{"formula": "hexagonal Ca₅Bi₃O₁₂", "sg": "P-62m", "case": "point defect V_Ca⁰ (9-fold site), supercell size: 40 atoms, reference: pure elements", "xc": "HSE06 hybrid DFT", "remark": "doubtful: it includes the strain energy of another functional's geometry", "formation energy [eV]": 5.4}
{"formula": "tetragonal Nb₂Sn", "sg": "I4/mmm", "case": "point defect V_Nb⁰, niobium-rich, 27 atoms/cell", "xc": "PET-OMAD-S (machine-learned potential)", "formation energy [eV]": 1.8}
{"formula": "orthorhombic Mo₄NiCuAl₁₀", "sg": "Pmmm", "case": "point defect V_Mo⁰ (site 2 of 3), supercell size: 32 atoms, reference: pure elements", "xc": "DFT-LDA", "remark": "doubtful: it includes the strain energy of another functional's geometry", "formation energy [eV]": 2.0}
{"formula": "VNbCSn", "sg": "P-3m1", "case": "neutral H interstitial, 32-atom cell, from the pure elements", "xc": "DFT (PBEsol)", "formation energy [eV]": 0.6}
{"formula": "tetragonal La₂Ir₃PtSn₄", "sg": "P-4m2", "case": "point defect V_Ir⁰ (5-fold site), supercell size: 30 atoms, reference: pure elements", "xc": "PET-MAD-S 1.6 (machine-learned potential)", "formation energy [eV]": 0.6}
{"formula": "Y2SiS", "sg": "I41/amd", "case": "neutral S interstitial, 32-atom cell, from the pure elements", "xc": "r2SCAN+SOC", "remark": "doubtful: it includes the strain energy of another functional's geometry", "formation energy [eV]": 0.4}
{"formula": "Rb2KYF6", "sg": "P21/c", "case": "neutral Y vacancy, 40-atom cell, from the pure elements", "xc": "HSE06 hybrid DFT", "remark": "doubtful: it includes the strain energy of another functional's geometry", "formation energy [eV]": 20.0}
{"formula": "rhombohedral V₃Mo₄", "sg": "R-3", "case": "point defect Vac_V⁰, molybdenum-rich, 28 atoms/cell", "xc": "r2SCAN+SOC", "formation energy [eV]": 3.5}